DFT results

VTi₂Si₃C₆ (P3m1), external pressure of 6 GPa | WC | atomic volume: 11.1 Å3/atom
SrCaNI (P-6m2), P3m1 order with 100% unlike pairs | PBEsol | atomic volume: 24.1 Å3/atom
Sc₆Ag₂Ga₃Sn (I4mm) | PBEsol | atomic volume: 19.2 Å3/atom
Ni₂Cu₂Zn (R3̄m) | PBEsol | atomic volume: 11.3 Å3/atom
Nb₅CN₄ (R3̄m), external pressure of 15 GPa | SevenNet-0 (machine-learned potential) | atomic volume: 10.6 Å3/atom
Hf₃Ir₂PdGaAl₂ (Amm2) | PBEsol | atomic volume: 16.8 Å3/atom
BaAg₂IrF₈ (P2/m), biaxially strained by +4.5% in the (100) plane | r²SCAN | atomic volume: 16.2 Å3/atom
Hf₂O₃ (C2/m), uniaxial strain ∥ [010]: -0.75% | PET-OMAD-S (machine-learned potential) | atomic volume: 12.5 Å3/atom